DFT results

strontium yttrium fluoride SrY₂F₈ (space group C2/m), uniaxial strain ∥ [001]: -0.5% | DFT (PBEsol) | calculated electronic band gap: 7.13 eV
Ag-Ir-Cu compound Ag₄IrCu (space group I422) | HSE12s | calculated electronic band gap: 0.00 eV
potassium copper hydride KCuH₂ (space group I4̄2d) | rev-vdW-DF2 | calculated electronic band gap: 2.28 eV
AlAsO4 (space group P3121) | DFT-LDA | calculated electronic band gap: 4.19 eV
Pd-Tl compound Pd₇Tl (space group I4/mmm) | HSE06 hybrid DFT | calculated electronic band gap: 0.00 eV
TaNb6Pd (space group I4/mmm) | r2SCAN+rVV10 | calculated electronic band gap: 0.00 eV
ordered Cs₀.₅K₀.₅MgSb₀.₅As₀.₅ (space group Imm2) | HSE06 hybrid DFT | calculated electronic band gap: 1.65 eV
zinc lead telluride Zn₂Pb₃Te₅ (space group I4̄m2), in the unit cell of Zn₂Hg₃Te₅ | B3PW91 (remark: doubtful) | calculated electronic band gap: 0.86 eV